Task: estimate the GGA-PBEsol result for SnSi3O8 in Immm, #71 ((010)-plane biaxial strain: +3%, cell clamped out of plane).
Answer: calculated minimum vertical band gap 2.689 eV

Task: estimate the GW (G0W0@PBE) result for Y2ScInN4 in P2/m, #10.
Answer: calculated minimum vertical band gap 1.470 eV